Simulation summary

crystal	case	functional	remark	energy change on moving the solute from an interstitial site in bulk Mo to the most stable segregation site [eV]
hydrogen at the sigma-3 (110) CSL twist boundary of body-centred cubic Mo	one solute per 0.84 nm² of boundary area	r2SCAN meta-GGA	this method missed its lab check	-0.56